Computed values

Sr4HfZr3O12 in P4/m by PBEsol -> formation energy referenced to the I4/mcm phases of SrHfO3 and SrZrO3 0.242 meV atom⁻¹
Sr2HfZrO6 in I4/m, no. 87 by MACE-MPA-0+D3(BJ) (machine-learned potential) -> formation energy referenced to the I4/mcm phases of SrHfO3 and SrZrO3 0.948 meV atom⁻¹